Ta₄Te₅Se₃ [Cm, No. 8] by rVV10 (remark: doubtful: the cell and its end members may not have kept one structure) -> enthalpy of mixing ΔH_mix from the P3̄m1 end members TaSe₂ and TaTe₂ 7.647 meV per atom
Ta₄TeSe₇ [P3m1, No. 156] by optB86b-vdW (remark: doubtful: it includes the strain energy of another functional's geometry) -> enthalpy of mixing ΔH_mix from the P3̄m1 end members TaSe₂ and TaTe₂ 5.322 meV per atom